First-principles data

| formula | case | method | remark | result |
|---|---|---|---|---|
| α-cristobalite SiO2(101) slab with 4.9 single Si–OH groups per square nanometer of surface | reaction O-SiH2I* + H2O2 → O-SiHI(OH)* + H2O (oxidant's insertion; following O-H* + SiH2I2 → O-SiH2I* + HI; the grafted Si is bonded to one O of the surface), 1.63 nm² cell | HSE06-D3(BJ)//r2SCAN+rVV10 with a ωB97M-V cluster correction | not checked against measurements; a lower path may exist; other bonds change too | maximum rise in energy from any state to a later one on the full reaction and desorption profile 1.55 eV |
| hydroxylated In2O3 (bixbyite) (111), 3.4 bridging OH/nm^2 | reaction OH* + phenol → OPh* + H2O (surface group's replacement), 1.78 nm² cell | ωB97M-V//r2SCAN+rVV10 | not checked against measurements; no saddle was found; the barrier from the intact adsorbed state is unknown; the product isn't quite the equation's | maximum uphill energy along the full pathway through desorption, from any state to any later one 1.16 eV |
| (110)-oriented MgF2 surface | ligand transfer F* + SiHCl(CH3)2 → H* + SiFCl(CH3)2, which hands H to a top Mg atom (originally bonded to 5 F), 1.58 nm² cell | HSE06-D3(BJ)//r2SCAN+rVV10 | r2SCAN+rVV10 missed its lab check on barriers; a lower path may exist; the barrier may be largely the molecule's release from another site; the ligand ends on another atom | effective activation energy Ea,eff (largest uphill climb from any state to a later one, desorption included) 2.00 eV |
| near-surface diffusion of atomic O into the Ru(10-11) slab | the most weakly bound atom of an adsorbed layer of 10.6 O atoms/nm² (7 per cell), with the others left on the surface, from its most stable site on the surface to that up to 2.15 Å deep | r2SCAN+rVV10 on rescaled rev-vdW-DF2 geometries | not checked against measurements | zero-point-exclusive overall barrier height 2.61 eV |
| F diffusion into the Si-terminated IrSi(011) surface | axes b < a < c, the most weakly bound atom of an adsorbed layer of 5.1 F atoms/nm² (4 per cell), with the others left on the surface, from its most stable site up to 2.15 Å deep to that 2.15 to 4.3 Å deep | RPBE on rescaled rev-vdW-DF2 geometries | not checked against measurements; a host atom moved far off its site; a whole plane shifted sideways, so it may depend on the slab's size | zero-point-exclusive overall barrier height 1.49 eV |
| inward diffusion of N at the Al-terminated γ-TiAl(110) surface | indices of the four-atom cell, the most weakly bound atom of an adsorbed layer of 4.4 N atoms/nm² (3 per cell), with the others left on the surface, from its most stable site on the surface to that up to 2.15 Å deep | r2SCAN+rVV10 on rescaled rev-vdW-DF2 geometries | not checked against measurements; the slab may have a lower magnetic state; the shallow and deep sites lie at nearly one depth | zero-point-exclusive overall barrier height 0.85 eV |
| inward diffusion of N at the stepped Ir(211) surface | the most weakly bound atom of an adsorbed layer of 5.5 N atoms/nm² (4 per cell), with the others left on the surface, from its most stable site up to 2.15 Å deep to that 2.15 to 4.3 Å deep | RPBE on rescaled rev-vdW-DF2 geometries | not checked against measurements | zero-point-exclusive overall barrier height 2.42 eV |
| inward diffusion of B at the Al/Ru-terminated RuAl(110) surface | 1.3 B atoms/nm², from its most stable site up to 2.15 Å deep to that 2.15 to 4.3 Å deep | RPBE on rescaled rev-vdW-DF2 geometries | not checked against measurements | zero-point-exclusive overall barrier height 1.35 eV |
| dimerized Si(100)-(2×1), θ(H) = 1 ML, one H on every dimer atom | reaction Si-H* + Mn(iPr-amd)2 → Si-Mn(iPr-amd)* + HiPr-amd (ligand exchange on a hydrogen-ended surface; iPr-amd = N,N'-diisopropylacetamidinato), 1.18 nm² cell | r2SCAN+rVV10 | not checked against measurements | maximum uphill energy along the full pathway through desorption, from any state to any later one 1.61 eV |
| AlN(10-10), with one NH2 on each top Al and one H on each top N | reaction N-H* + Ti(NMe2)4 → N-Ti(NMe2)3* + HNMe2 (first ligand exchange), 0.93 nm² cell | HSE06-D3(BJ)//r2SCAN+rVV10 | r2SCAN+rVV10 missed its lab check on barriers; other bonds change too; the path ends above the lowest product, and the step's own rise may be far lower | maximum rise in energy from any state to a later one on the full reaction and desorption profile 1.30 eV |
| C outdiffusion at θ-CuAl2(001) (Al termination) | 1.4 C atoms/nm², from its most stable site 2.15 to 5 Å deep to that up to 2.15 Å deep | RPBE on rescaled rev-vdW-DF2 geometries | not checked against measurements | zero-point-exclusive overall barrier height 0.53 eV |
| outward diffusion of O at the Cu(111) surface | the most weakly bound atom of an adsorbed layer of 5.9 O atoms/nm² (3 per cell), with the others left on the surface, from its most stable site 2.15 to 4.3 Å deep to that up to 2.15 Å deep | r2SCAN+rVV10 on rescaled rev-vdW-DF2 geometries | not checked against measurements; metastable, as a structure with another adatom moved lies lower; a lower minimum on the inner side makes the barrier from there higher; the saddle leads to a state with another adatom moved | zero-point-exclusive overall barrier height 0.59 eV |